Computed values

crystal; space group; case; functional; remark; result
the gas-phase ion-pair formation e⁻ + GaMe(OMe) → GaMe⁺ + OCH3⁻ + e⁻; -; -; ωB97M-V//ωB97X-D3(BJ); not checked against measurements; Eth (thermochemical, 0 K) 8.55 eV
amorphous SiO2 with 4.1 OH per nm²; -; "(cyclopentadienyl)tris(dimethylamido)hafnium adsorbed on a full inhibitor layer of pivalic acid (bound by tBuCOOH + OH* → C5H9O2* + H2O; 2.8 per nm²), 1.45 nm² cell"; transition-state theory on ωB97M-V//r2SCAN+rVV10; "not checked against measurements; one patch of a glass that a learned potential made; the slab has a lower form; with estimated vibrations"; "Arrhenius activation energy for molecular desorption (250 °C) 0.96 eV; log10(k_des/s⁻¹) for molecular desorption at 150 °C 7.7; log10(k_des/s⁻¹) for molecular desorption at 250 °C 9.9; log10(k_des/s⁻¹) for molecular desorption at 350 °C 11.4"
hydrogenated amorphous silicon nitride (SiN:H) with 20% H (modelled as Si44N62H26); -; reaction Si-H + H2O → Si-OH + H2 of one molecule with one Si-H bond, at one 1.48 Å bond picked for a low transition state, with the attacked Si bonded to 1 H and 3 N, and the leaving H to 1 Si, at the transition state; r2SCAN+rVV10; "the glass is a bond-switching model; other bonds change too"; "net charge on the attacked Si by Bader partitioning 3.04 e; Bader charge on the leaving H atom -0.41 e; partial charge (Bader) on the molecule's O -1.39 e; Bader charge q(H) of the transferred atom 0.32 e"
gaseous CaCl2⁻; -; doublet, anion of: calcium dichloride; ωB97X-D3(BJ); -; "ω_harm (mode 1 of 3, numbered by increasing wavenumber) 77 1/cm; ω_harm (mode 2 of 3, numbered by increasing wavenumber) 286 1/cm; ω_harm (mode 3 of 3, numbered by increasing wavenumber) 341 1/cm"
gaseous Zn(SMe)2⁻; -; doublet, anion of: bis(methanethiolato)zinc; ωB97X-D3(BJ); -; ZPE 2.105 eV
NO on the (211) surface of rhodium; -; -; RPBE//rev-vdW-DF2; the same calculation in rev-vdW-DF2 missed its lab check on binding energies; "ΔG of adsorption at 200 °C and a pressure of 10 Pa, harmonic adsorbate model -1.17 eV; ΔG of adsorption at 300 °C and a pressure of 10 Pa, harmonic adsorbate model -0.93 eV; ΔG of adsorption at 400 °C and a pressure of 10 Pa, harmonic adsorbate model -0.69 eV"
rhombohedral antimony(III) telluride; R3̄m; Zn replacing Sb; r2SCAN+rVV10 with HSE06 band edges + a hydrogenic model with r2SCAN's band mass; "an unsure finite-size correction; spin-orbit coupling matters here, and is left out; this method missed its lab check"; "(0/-) acceptor level above the valence band 0.00 eV; (0/-) acceptor level below the conduction band 0.43 eV"
O-vacancy defect near the interface of an amorphous HfO₂ film on amorphous InGaZnO₄; -; 1.8 Å from interface 2 in a-HfO₂, coordinated by 3 Hf, EF at the a-InGaZnO₄ VBM, chemical potential referenced to O₂ molecules; HSE06; "one site in one model; the defect moves or rebonds away from this site; not converged with the cell's size; a lower structure may be missing; not checked against measurements"; E_form(q = +2) -3.70 eV
diamond cubic silicon; Fd3̄m; substitutional Br dopant; DD-RSH-CAM; -; lowest thermodynamically stable charge state 0.00 e
bare (100) face of TiN; -; "reaction [C4H7O]* + Ru(chd)(CO)3 → [C4H7O]Ru(chd)(CO)2* + CO (Ru(chd)(CO)3 = tricarbonyl(1,3-cyclohexadiene)ruthenium) at a full inhibitor layer of butanal (bound by butanal → C4H7O* + ½ H2; 5.6 per nm²), A = 1.78 nm² per cell"; r2SCAN+rVV10; "not checked against measurements; from a constrained structure, not a true saddle; its electronic state is in doubt"; activation barrier from the adsorbed state 4.91 eV
gaseous SiF3(NH2); -; name: aminotrifluorosilane; ωB97M-V//ωB97X-D3(BJ); -; "weight of N-centered 2p orbitals in the vertical-ionization hole orbital 89 %; weight of F-centered 2p orbitals in the vertical-ionization hole orbital 6 %; root-mean-square radius of the orbital emptied on vertical ionisation 1.2 Å"
the gas-phase dissociative electron attachment e⁻ + ZnF(NH2) → Zn(NH2) + F⁻; -; -; CCSD(T)//ωB97X-D3(BJ); not checked against measurements; Eth (thermochemical, 0 K) 2.17 eV